First-principles data

1. freestanding (11-20)-oriented α-Al₂O₃ (corundum structure, R-3c) film 6 cation layers thick, indexed on a 4.8 × 4.8 × 13.0 Å cell, at +2% biaxial strain, bare: r2SCAN+rVV10 (remark: not checked against measurements) in-plane stress along the cell's 5.22 Å edge (of the equally strained bulk crystal, positive if tensile) 11.04 GPa, in-plane stress perpendicular to the cell's 5.22 Å edge (of the equally strained bulk crystal, positive if tensile) 9.28 GPa, in-plane shear stress magnitude along the cell's 5.22 Å edge (of the equally strained bulk crystal) 0.08 GPa, surface stress along the cell's 5.22 Å edge (positive if tensile) -0.25 N/m, surface stress perpendicular to the cell's 5.22 Å edge (positive if tensile) 3.27 N/m, magnitude of the shear surface stress along the cell's 5.22 Å edge 1.88 N/m
2. unsupported (111) nanosheet comprising 5 cationic layers of orthorhombic Pbcn-Hf₀.₅Zr₀.₅O₂, indexed on a 4.9 × 5.7 × 5.2 Å cell, Hf and Zr in alternate planes, at +3% biaxial strain, bare: r2SCAN+rVV10 (remark: not checked against measurements; it may have no barrier to the lower form; only metastable) mean cation Bader charge in cation layer 1 (counted from the polarization's positive face) 2.62 e, mean cation Bader charge in cation layer 2 (counted from the polarization's positive face) 2.68 e, mean cation Bader charge in cation layer 3 (counted from the polarization's positive face) 2.68 e, mean cation Bader charge in cation layer 4 (counted from the polarization's positive face) 2.68 e, mean cation Bader charge in cation layer 5 (counted from the polarization's positive face) 2.62 e
3. gaseous RhBr2: PBE0-D3(BJ) energy of the broken-symmetry doublet relative to the quartet 32.6 kJ/mol
4. CF₂/Si(100)-(2×1)-F (one F bonded to each dimer atom), coverage 0.85 per nm², intact: r2SCAN+rVV10 (remark: not checked against measurements; at best metastable, as a reacted form is lower in r2SCAN+rVV10) adsorption energy (negative if bound) -0.38 eV